{"formula": "cubic SrZrO3", "case": "hole carriers", "xc": "HSE06 + SOC", "Seebeck coefficient S at T = 300 K and doping concentration 1e+18 cm⁻³ [μV/K]": 723, "Seebeck coefficient S at T = 300 K and doping concentration 1e+19 cm⁻³ [μV/K]": 525, "Seebeck coefficient S at T = 300 K and doping concentration 1e+20 cm⁻³ [μV/K]": 329, "Seebeck coefficient S at T = 300 K and doping concentration 1e+21 cm⁻³ [μV/K]": 148}
{"formula": "α-Ca2P2O7", "case": "conduction electrons", "xc": "r2SCAN + SOC", "Seebeck coefficient S at T = 300 K and doping concentration 1e+18 cm⁻³ [μV/K]": -409, "Seebeck coefficient S at T = 300 K and doping concentration 1e+19 cm⁻³ [μV/K]": -218, "Seebeck coefficient S at T = 300 K and doping concentration 1e+20 cm⁻³ [μV/K]": -72}
{"formula": "monoclinic Y2Si2O7", "sg": "P2_1/m", "case": "conduction electrons", "xc": "r2SCAN + SOC", "Seebeck coefficient S at T = 300 K and doping concentration 1e+18 cm⁻³ [μV/K]": -442, "Seebeck coefficient S at T = 300 K and doping concentration 1e+19 cm⁻³ [μV/K]": -248, "Seebeck coefficient S at T = 300 K and doping concentration 1e+20 cm⁻³ [μV/K]": -90, "Seebeck coefficient S at T = 300 K and doping concentration 1e+21 cm⁻³ [μV/K]": -28}
{"formula": "triclinic C12H12Br2CdN2O2", "sg": "P-1", "case": "conduction electrons", "xc": "r2SCAN + SOC", "Seebeck coefficient S at T = 300 K and doping concentration 1e+18 cm⁻³ [μV/K]": -613, "Seebeck coefficient S at T = 300 K and doping concentration 1e+19 cm⁻³ [μV/K]": -416, "Seebeck coefficient S at T = 300 K and doping concentration 1e+20 cm⁻³ [μV/K]": -225, "Seebeck coefficient S at T = 300 K and doping concentration 1e+21 cm⁻³ [μV/K]": -57}
{"formula": "BaSrBiSbO6", "sg": "R3", "case": "electrons", "xc": "r2SCAN + SOC", "Seebeck coefficient S at T = 300 K and doping concentration 1e+18 cm⁻³ [μV/K]": -495, "Seebeck coefficient S at T = 300 K and doping concentration 1e+19 cm⁻³ [μV/K]": -299, "Seebeck coefficient S at T = 300 K and doping concentration 1e+20 cm⁻³ [μV/K]": -126, "Seebeck coefficient S at T = 300 K and doping concentration 1e+21 cm⁻³ [μV/K]": -49}
{"formula": "orthorhombic WO3", "sg": "Pnma", "case": "hole carriers", "xc": "r2SCAN + SOC", "remark": "The undoped crystal's own electrons and holes change the coefficient by 10 μV/K or more up to 10¹⁹ per cm³ at 900 K, and the second set's often at heavier doping and lower temperature too. Those values hang on the gap, and on giving electrons and holes the same relaxation time. r2SCAN usually makes a gap too narrow. HSE06 gives these bands a gap of 1.95 eV", "Seebeck coefficient S at T = 300 K and doping concentration 1e+18 cm⁻³ [μV/K]": 779, "Seebeck coefficient S at T = 300 K and doping concentration 1e+19 cm⁻³ [μV/K]": 581, "Seebeck coefficient S at T = 300 K and doping concentration 1e+20 cm⁻³ [μV/K]": 385, "Seebeck coefficient S at T = 300 K and doping concentration 1e+21 cm⁻³ [μV/K]": 200}
{"formula": "monoclinic Li2B6O9F2", "sg": "Cc", "case": "hole carriers", "xc": "HSE06 + SOC", "remark": "The holes are so heavy that they may hop rather than move in bands, which the calculation assumes", "Seebeck coefficient S at T = 300 K and doping concentration 1e+18 cm⁻³ [μV/K]": 729, "Seebeck coefficient S at T = 300 K and doping concentration 1e+19 cm⁻³ [μV/K]": 530, "Seebeck coefficient S at T = 300 K and doping concentration 1e+20 cm⁻³ [μV/K]": 331, "Seebeck coefficient S at T = 300 K and doping concentration 1e+21 cm⁻³ [μV/K]": 130}
{"formula": "orthorhombic CdP2", "sg": "Pna2_1", "case": "hole carriers", "xc": "r2SCAN + SOC", "Seebeck coefficient S at T = 300 K and doping concentration 1e+18 cm⁻³ [μV/K]": 510, "Seebeck coefficient S at T = 300 K and doping concentration 1e+19 cm⁻³ [μV/K]": 316, "Seebeck coefficient S at T = 300 K and doping concentration 1e+20 cm⁻³ [μV/K]": 153, "Seebeck coefficient S at T = 300 K and doping concentration 1e+21 cm⁻³ [μV/K]": 85}
{"formula": "HfNi3", "sg": "R-3m", "case": "electrons", "xc": "r2SCAN + SOC", "remark": "The undoped crystal's own electrons and holes change the coefficient by 10 μV/K or more up to 10²¹ per cm³ at 300 K, up to 10²¹ at 600 K and up to 10²¹ at 900 K, and the second set's often at heavier doping and lower temperature too. Those values hang on the overlap, and on giving electrons and holes the same relaxation time. HSE06 gives these bands no gap", "Seebeck coefficient S at T = 300 K and doping concentration 1e+18 cm⁻³ [μV/K]": -18, "Seebeck coefficient S at T = 300 K and doping concentration 1e+19 cm⁻³ [μV/K]": -18, "Seebeck coefficient S at T = 300 K and doping concentration 1e+20 cm⁻³ [μV/K]": -18, "Seebeck coefficient S at T = 300 K and doping concentration 1e+21 cm⁻³ [μV/K]": -16}
{"formula": "Ba2OSe", "sg": "P4/nmm", "case": "electrons", "xc": "r2SCAN + SOC", "Seebeck coefficient S at T = 300 K and doping concentration 1e+18 cm⁻³ [μV/K]": -409, "Seebeck coefficient S at T = 300 K and doping concentration 1e+19 cm⁻³ [μV/K]": -218, "Seebeck coefficient S at T = 300 K and doping concentration 1e+20 cm⁻³ [μV/K]": -73}
{"formula": "triclinic GaS2", "sg": "P-1", "case": "hole carriers", "xc": "HSE06 + SOC", "Seebeck coefficient S at T = 300 K and doping concentration 1e+18 cm⁻³ [μV/K]": 695, "Seebeck coefficient S at T = 300 K and doping concentration 1e+19 cm⁻³ [μV/K]": 497, "Seebeck coefficient S at T = 300 K and doping concentration 1e+20 cm⁻³ [μV/K]": 302, "Seebeck coefficient S at T = 300 K and doping concentration 1e+21 cm⁻³ [μV/K]": 124}
{"formula": "Sr2MgP2", "sg": "Cmc21", "case": "electrons", "xc": "HSE06 + SOC", "Seebeck coefficient S at T = 300 K and doping concentration 1e+18 cm⁻³ [μV/K]": -400, "Seebeck coefficient S at T = 300 K and doping concentration 1e+19 cm⁻³ [μV/K]": -209, "Seebeck coefficient S at T = 300 K and doping concentration 1e+20 cm⁻³ [μV/K]": -67, "Seebeck coefficient S at T = 300 K and doping concentration 1e+21 cm⁻³ [μV/K]": -32}
{"formula": "MgAgAs-type TiPtGe", "case": "conduction electrons", "xc": "r2SCAN + SOC", "remark": "The undoped crystal's own electrons and holes change the coefficient by 10 μV/K or more up to 10¹⁹ per cm³ at 900 K, and the second set's often at heavier doping and lower temperature too. Those values hang on the gap, and on giving electrons and holes the same relaxation time", "Seebeck coefficient S at T = 300 K and doping concentration 1e+18 cm⁻³ [μV/K]": -538, "Seebeck coefficient S at T = 300 K and doping concentration 1e+19 cm⁻³ [μV/K]": -342, "Seebeck coefficient S at T = 300 K and doping concentration 1e+20 cm⁻³ [μV/K]": -161, "Seebeck coefficient S at T = 300 K and doping concentration 1e+21 cm⁻³ [μV/K]": -62}
{"formula": "CuAlGeTe4", "sg": "I-4", "case": "electrons", "xc": "HSE06 + SOC", "Seebeck coefficient S at T = 300 K and doping concentration 1e+18 cm⁻³ [μV/K]": -377, "Seebeck coefficient S at T = 300 K and doping concentration 1e+19 cm⁻³ [μV/K]": -189, "Seebeck coefficient S at T = 300 K and doping concentration 1e+20 cm⁻³ [μV/K]": -59}
{"formula": "tetragonal Cu3PS4", "sg": "I-42m", "case": "hole carriers", "xc": "HSE06 + SOC", "Seebeck coefficient S at T = 300 K and doping concentration 1e+18 cm⁻³ [μV/K]": 593, "Seebeck coefficient S at T = 300 K and doping concentration 1e+19 cm⁻³ [μV/K]": 399, "Seebeck coefficient S at T = 300 K and doping concentration 1e+20 cm⁻³ [μV/K]": 232, "Seebeck coefficient S at T = 300 K and doping concentration 1e+21 cm⁻³ [μV/K]": 117}
{"formula": "triclinic Sr2Sc2(B2O5)(BO3)2", "sg": "P-1", "case": "hole carriers", "xc": "HSE06 + SOC", "Seebeck coefficient S at T = 300 K and doping concentration 1e+18 cm⁻³ [μV/K]": 683, "Seebeck coefficient S at T = 300 K and doping concentration 1e+19 cm⁻³ [μV/K]": 485, "Seebeck coefficient S at T = 300 K and doping concentration 1e+20 cm⁻³ [μV/K]": 290, "Seebeck coefficient S at T = 300 K and doping concentration 1e+21 cm⁻³ [μV/K]": 110}